According to r²SCAN with HSE06 band edges, an oxygen interstitial (O(i)) in SrAs2O6 (P-31m) (optimal growth conditions for forming the defect) has a defect formation energy with E_F halfway between the VBM and CBM of 2.92 eV.